Within r²SCAN, wurtzite Al0.67Sc0.33N with Ca on 2.08% of the cation sites and O on 2.08% of the anion sites (fully relaxed, single Al31Sc16CaN47O SQS) is found to have a √(C33^D/ρ) of 8.72 km/s.
Within r²SCAN, wurtzite ZnO with Li on 25% of the cation sites and Ga on 25% of the cation sites (stress-free, one quasi-random Zn24Li12Ga12O48 cell) (remark: not checked against measurements) is found to have a √(C33^D/ρ) of 6.23 km/s.
Within r²SCAN+rVV10, (Mg, V)-codoped w-AlN with Mg on 33.3% and V on 16.7% of cation sites (fully relaxed, single Al24Mg16V8N48 SQS) is found to have a √(C33^D/ρ) of 8.47 km/s.
Within r²SCAN, Al0.75Sc0.25N (wurtzite), Y content 2.08% of cation sites (fully relaxed, single Al35Sc12YN48 SQS) is found to have a √(C33^D/ρ) of 9.24 km/s.
Within HSE, (Li, Ti)-codoped w-AlN with Li on 4.17% and Ti on 8.33% of cation sites (fully relaxed, single Al42Ti4Li2N48 SQS) is found to have a √(C33^D/ρ) of 10.33 km/s.
Within HSE, (Be, Hf)-codoped w-AlN with Be on 16.7% and Hf on 16.7% of cation sites (fully relaxed, single Al32Be8Hf8N48 SQS) is found to have a √(C33^D/ρ) of 7.99 km/s.
Within GGA-PBEsol, (Ca, Ti)-codoped w-Al0.75Sc0.25N with Ca on 8.33% and Ti on 8.33% of cation sites (fully relaxed, single Al28Sc12Ti4Ca4N48 SQS) is found to have a √(C33^D/ρ) of 8.19 km/s.
wurtzite AlN with Ca on 8.33% of the cation sites and Zr on 8.33% of the cation sites ((0001) film at +2% biaxial strain, one quasi-random Al40Ca4Zr4N48 cell) was studied in LDA (remark: not checked against measurements), where its √(C33^D/ρ) equals 8.95 km/s.
wz-AlN containing Mg and Hf at overall cation-site fractions of 12.5% and 12.5%, with the dopants filling consecutive (0001) cation layers in turn (no applied stress or strain, modeled with an Al36Mg6Hf6N48 cell) was studied in r²SCAN+rVV10, where its √(C33^D/ρ) equals 8.78 km/s.
Within r²SCAN, wurtzite ZnO:Hf with 2.08% cation-site substitution and 2.08% of cation sites vacant for charge compensation (fully relaxed, single Zn46HfO48 SQS) (remark: not checked against measurements) is found to have a √(C33^D/ρ) of 6.06 km/s.
Within GGA-PBEsol, Al0.75Sc0.25N (wurtzite), Ga content 8.33% of cation sites ((0001)-oriented film at +2% biaxial strain, single Al32Sc12Ga4N48 special quasirandom structure) (remark: not checked against measurements) is found to have a √(C33^D/ρ) of 8.40 km/s.
Within LDA, (Sr, Zr)-codoped w-AlN with Sr on 12.5% and Zr on 12.5% of cation sites (fully relaxed, single Al36Sr6Zr6N48 SQS) is found to have a √(C33^D/ρ) of 8.22 km/s.